Computed values

HfCo2In (Fm-3m, no. 225) by PBEsol -> DOS near E_F (about ±0.2 eV) 0.417 states/eV per atom, Fermi velocity averaged over the Fermi surface 3.861 10⁵ m/s, spin polarisation near the Fermi level 64.29 %, highest spin moment of any atom 0.608 μB